crystal	space group	system	theory	remark	integrated spin magnetization in the atom's Voronoi volume [electrons]
4H-CSi	P63mc	C-on-Si antisite defect next to P incorporated on the Si sublattice, 4H polytype, charge 0, spin 1/2, on the quasi-cubic site of Si and the quasi-cubic site of Si, about C1 symmetry, nucleus: Si with 4 C at 1.88 to 1.90 Å, 2.67 Å from the atom with the most spin	DD-PBE0 on HSE06 geometries	this charge is never the stable one	0.034
monoclinic HfO2	P21/c	N incorporated on the O sublattice next to Cu at an interstitial site, charge +1, spin 1/2, on the O site with 3 Hf at a mean 2.08 Å, about C1 symmetry, nucleus: Hf with 6 O at 2.03 to 2.31 Å and 1 N at 2.09 Å, 3.19 Å from the atom with the most spin	PBEsol on HSE06 geometries	-	0.008